Simulation summary

When orthorhombic Fe2HfO5 in Cmcm is calculated with r2SCAN meta-GGA, the incompressibility is 172 GPa.
When tetragonal AgGeSn2Ta2TiZn in P4 is calculated with r2SCAN meta-GGA, the net magnetic moment μ is 0.0 Bohr magnetons per atom.
We ran r2SCAN meta-GGA on SrCaAu2As2 in Pmma and found that its average volume per atom is 24 Å3/atom.
When Li2AgSiO4 in P42/m is calculated with r2SCAN meta-GGA, the ΔEf is -2.0 eV atom⁻¹.
When orthorhombic Al3C3Mn4Mo2 in Cmcm (double counting: fixed, bands: r2scan, kelvin: 600) is calculated with r2SCAN+DMFT at 600 K with a fixed double counting, the smaller of the magnetic-ion shares of the valence and conduction band edge states in DMFT, taken as 0 when no gap exists or a wide band sets it is 0.00 %.
When cubic FeIrSiTi (331) in F-43m is calculated with r2SCAN meta-GGA, the surface formation energy is 2.1 J/m^2.
We ran r2SCAN meta-GGA on Ba4GeC3 in C2/m and found that its computed band gap is 0.1 eV.
We ran r2SCAN+rVV10 on orthorhombic manganese disilicide in Fddd and found that its ΔEf is -0.2 eV atom⁻¹.
We ran r2SCAN meta-GGA on triclinic Ga2HfO5 in P-1 and found that its computed band gap is 4.0 eV.
When trigonal SiSn4 in P-3m1 is calculated with r2SCAN meta-GGA, the ΔEf is 0.3 eV atom⁻¹.
When triclinic IrMo5Te8 in P1 (spin-unpolarized) is calculated with r2SCAN+rVV10, the average volume per atom is 25 Å3/atom.
When cubic CoMgSb6 in Pn-3 is calculated with r2SCAN+rVV10, the average volume per atom is 27 Å3/atom.